compound, system, functional, mean length of the stretching bonds [Å]
α-cristobalite SiO2(101) surface with 4.9 single silanol groups per nm², "band of the Si-O stretch of OH bonded to Hf and Si (one mode per cell) at the reacting site before the step O-HfCl3* + NH3 → O-HfCl2(NH2)* + HCl (earlier: HfCl4 binds at O-H and loses Cl as HCl), A_cell = 1.6 nm²", DFT (PBEsol), 1.685